With SevenNet-l3i5 (machine-learned potential), we obtain for Sc3PdO (I4/mcm) a lowest optical phonon at the zone centre (negative if imaginary) of 17.08 cm⁻¹. With vdW-DF-cx, we obtain for PbSnS₂ (100) (Pmmn, no. 59) (6.2 Å thick layer) (remark: doubtful: it includes the strain energy of another functional's geometry) a surface energy of 0.69 J/m2.